* AgScSe2 (space group P2_12_12_1, No. 19): LDA (remark: doubtful: it includes the strain energy of another functional's geometry) enthalpy of formation -1.05 eV per atom